With PET-OMat-S (machine-learned potential), we obtain for tetragonal Mn4Co2SiGe (space group P-4m2, tetragonal) an alloy formation enthalpy from the F-43m parent compounds Mn2CoGe and Mn2CoSi of 3.770 meV atom⁻¹.